Calculated properties

When interstitial Fe in CuIn3As2Se2 (space group P-4m2) is calculated with r2SCAN+rVV10, against HSE06's band edges, the depth of the deepest CTL from the closest band edge is 0.18 eV.
When As incorporated on the Se sublattice in ordered MgSe0.75S0.25 (space group No. 160) is calculated with r2SCAN+rVV10, against HSE06's band edges, the depth of the deepest CTL from the closest band edge is 1.63 eV, the donor level below the CBM is 3.08 eV, the acceptor transition level relative to the valence band maximum is 1.63 eV, the classical capture barrier is 0.92 eV and the acceptor-related photoluminescence band maximum ħω_max is 1.47 eV.